Computed values

Calculations on SnPb3O6 (space group R3) with LDA (remark: doubtful: it includes the strain energy of another functional's geometry) yield an energy of formation of -1.46 eV per atom. Calculations on tetragonal Pd2GdP2 (space group #139) with SevenNet-l3i5 (machine-learned potential) yield an energy of formation of -0.97 eV per atom. With GGA-PBEsol, we obtain for MnIn12 (space group Im-3) an energy of formation of 0.06 eV per atom. With r²SCAN, we obtain for monoclinic BiCaTe2Br (space group #12) an energy of formation of -1.17 eV per atom. With r²SCAN, we obtain for monoclinic InBiSb2Te6 (space group #5) (C2 ordered phase, 54% dissimilar pairs) (remark: doubtful: it includes the strain energy of another functional's geometry) an energy of formation of -0.08 eV per atom. With vdW-DF-cx, we obtain for monoclinic NbTiCr2N4 (space group #8) (remark: doubtful: it includes the strain energy of another functional's geometry) an energy of formation of -1.30 eV per atom. Calculations on rhombohedral InLaSe3 (space group #160) with r2SCAN+rVV10 (remark: doubtful: it includes the strain energy of another functional's geometry) yield an energy of formation of -1.41 eV per atom. With GGA-PBEsol, we obtain for LaLiF4 (space group P4/mmm) an energy of formation of -3.67 eV per atom. With MS1, we obtain for cubic SnAgRhHf (space group #216) an energy of formation of -0.47 eV per atom. Calculations on Ni2AuIn2 (space group P3m1) with LDA yield an energy of formation of -0.21 eV per atom. With OFR2, we obtain for tetragonal PdFe2Ti3 (space group #123) an energy of formation of -0.44 eV per atom. Calculations on monoclinic Ti2SiGe3 (space group #5) with AM05 (remark: doubtful: it includes the strain energy of another functional's geometry) yield an energy of formation of -0.56 eV per atom. Calculations on rhombohedral GaInSc2O6 (space group #146) with AM05 (remark: doubtful: it includes the strain energy of another functional's geometry) yield an energy of formation of -2.70 eV per atom. Calculations on hexagonal BiTh (space group #194) with SOGGA11 yield an energy of formation of -0.51 eV per atom. Calculations on monoclinic Sn4Pt4PdNi3 (space group #8) with LDA (remark: doubtful: it includes the strain energy of another functional's geometry) yield an energy of formation of -0.22 eV per atom. With LDA, we obtain for Mg2MoInO6 (space group R3) (remark: doubtful: it includes the strain energy of another functional's geometry) an energy of formation of -2.51 eV per atom. With PET-OMAD-S (machine-learned potential), we obtain for AgGa3AsPSe2 (space group P2) (P2 order) an energy of formation of -0.37 eV per atom. Calculations on trigonal Sn3V2S3Se7 (space group #156) with MACE-MPA-0 (machine-learned potential) (remark: doubtful: it includes the strain energy of another functional's geometry) yield an energy of formation of -0.41 eV per atom. Calculations on MgZnZr2P4O16 (space group C2/m) with WC (remark: doubtful: it includes the strain energy of another functional's geometry) yield an energy of formation of -2.54 eV per atom. With LDA, we obtain for cubic In2Pu (space group #227) an energy of formation of -0.19 eV per atom. With LDA, we obtain for Ag4CuBr5 (space group R3m) an energy of formation of -0.47 eV per atom. Calculations on rhombohedral Cr2VRu2N5 (space group #160) with GGA-PBEsol (remark: doubtful) yield an energy of formation of -0.19 eV per atom. With AM05, we obtain for Yb2PdPtSb2 (space group P-4m2) (remark: doubtful: it includes the strain energy of another functional's geometry) an energy of formation of -0.94 eV per atom. With MACE-MPA-0 (machine-learned potential), we obtain for Ca3Ti2O7 (space group Imm2) an energy of formation of -3.23 eV per atom. Experimentally, Ca3Ti2O7 (Cmc21) has a formation enthalpy of -3999.1 kJ/mol (298 K).